rhombohedral MgZn4S4Se (space group R3m), +3% biaxial strain in (0001), no Poisson relaxation by SOGGA -> energy relative to the unstrained structure 17.40 meV atom⁻¹, average in-plane stress (tensile positive) 4.467 GPa
MgZnTe2 (space group P-4m2), +1.2% uniaxial strain along [001] by TM -> energy relative to the unstrained structure 0.455 meV atom⁻¹, uniaxial tensile stress (negative in compression) 0.433 GPa